MACE-MPA-0 (machine-learned potential) run on NiCo2Si6 [I4/mmm, tetragonal], (100) slab, thickness t = 3.8 Å finished: surface energy = 1.51 J/m²